compound; system; method; min. Mn-Mo interatomic distance, d_min [angstrom]; q_Bader(Mn solute) [e]; expansion normal to the boundary relative to the clean boundary [angstrom]
Mn at the Σ5 (310)[001] symmetric tilt grain boundary in bcc Mo; substituting for Mo, 1.27 solute atoms per nm²; r2SCAN meta-GGA; 2.52; 0.16; -0.02